formula  symmetry  functional  result
Li$_{2}$SrNiH$_{8}$  P$\bar{3}$m1  DFT (r2SCAN)  magnitude of C$_{Q}$(Sr) 22.8 MHz; maximum strontium nuclear quadrupole resonance (NQR) frequency 3.80 MHz; nickel electric field gradient (V$_{zz}$) 0.53 ×10²¹ V/m²; quadrupole asymmetry parameter for nickel 0.00; magnitude of C$_{Q}$(Ni) 2.06 MHz; maximum nickel nuclear quadrupole resonance (NQR) frequency 1.03 MHz
Hf$_{2}$CoZn  P4/mmm  DFT (r2SCAN)  magnitude of C$_{Q}$(Co) 15.9 MHz; maximum cobalt nuclear quadrupole resonance (NQR) frequency 3.40 MHz; zinc electric field gradient (V$_{zz}$) 0.35 ×10²¹ V/m²; quadrupole asymmetry parameter for zinc 0.78; magnitude of C$_{Q}$(Zn) 1.02 MHz; maximum zinc nuclear quadrupole resonance (NQR) frequency 0.279 MHz